Calculated properties

With r²SCAN, we obtain for SrAuZnGa2 in I-4m2 a plasma frequency of 5.89 eV, a rms Fermi velocity of 8.13 ×10⁵ m/s, a resistivity times mean free path of 12.1 ×10⁻¹⁶ Ω m², a lowest plasma frequency of 5.80 eV, a highest plasma frequency of 6.05 eV and a resistivity times mean free path along best axis of 11.8 ×10⁻¹⁶ Ω m².